Compound & System & Method & Remark & q_IAO(As) in the ground state [e] \\
\hline
Al₂O₃ on (110)-oriented In₀.₅Ga₀.₅As & As atom (bonded to 1 Si at 2.42 Å, 1 Ga at 2.49 Å and 1 In at 2.67 Å; bonded to the added Si; 0.6 Å into the In0.5Ga0.5As from the interface) at a Ga dangling bond (backed by three As) with Si in place of the Ga (charge +1; spin moment 1 μB; 1.0 Å into the In0.5Ga0.5As from the interface) in a stack & HSE06 hybrid DFT & one small model of the interface; the alloy is an ordered stand-in & -0.24 \\